1. LaSc6GaN8 [C2/m]: GGA-PBEsol cell volume per atom 11.9 A^3/atom
2. BaMgAg2Nb2O8 [P-3]: HSE cell volume per atom 14.8 A^3/atom
3. Sn3SSe5 [Cm]: r²SCAN+D3(BJ) cell volume per atom 25.8 A^3/atom
4. hafnium cobalt germanide (HfCo4Ge3) [I4/mmm]: HSEsol (remark: doubtful: it relaxed to a cell whose proportions differ from the given one's by over 8%) cell volume per atom 12.5 A^3/atom
5. strontium selenide (SrSe2) [Pnma]: r²SCAN cell volume per atom 29.6 A^3/atom
6. ordered In0.4Ga0.6P0.8As0.2 [R3m]: r²SCAN cell volume per atom 22.9 A^3/atom
7. Ca-La-Rh-Sn compound Ca3LaRh4Sn8 [Cm], at a pressure of 3 GPa: PET-MAD-S 1.6 (machine-learned potential) cell volume per atom 21.6 A^3/atom
8. titanium tungsten chromium nitride (TiW2CrN4) [P3m1], P3m1 atomic arrangement with 9% mixed pairs: PET-OMat-S (machine-learned potential) cell volume per atom 9.8 A^3/atom